First-principles data

Mn₂CoAl (space group F4̄3m), substitutional Pd on the Co site (PdCo), 1 out of 8 by SevenNet-0+D3(BJ) (machine-learned potential) -> ΔE_sub -0.01 eV
SrCuSF (space group P4/nmm), (100) surface, 9.7 Å film by GGA-PBEsol -> electron affinity 2.15 eV